SevenNet-l3i5+D3(BJ) (machine-learned potential) run on Ga4CO4 (I-4) finished: formation energy = -1.32 eV atom⁻¹
r²SCAN+D3(BJ)-ATM run on BaSr3SSe3 (Pmmm) finished: static k value = 11.2